Simulation summary

Mg3Zn2O5 (space group C2/m), -1.6% biaxial strain in the (001) plane by PBE+D4 -> volume 10 Å³/atom
cubic ScLiSn (space group #216) by PBE -> crystal density 4.473 g/cm³, average nearest-neighbour interatomic distance 2.740 Å, a 6.328 Å, ⟨dNN⟩ (Li site, 8-fold coordination) 2.740 Å
NaCl-type BAs by revPBE (remark: doubtful: it includes the strain energy of another functional's geometry) -> formation enthalpy 0.9 eV/atom
trigonal ScInGa₂O₆ (space group #164) by SevenNet-l3i5 (machine-learned potential) -> G_VRH 74.47 GPa, Hill Young's modulus EH 195.2 GPa, elastic stiffness constant C11 259.8 GPa, elastic stiffness constant C12 134.8 GPa, elastic stiffness constant C13 124.8 GPa, elastic stiffness constant C33 255.1 GPa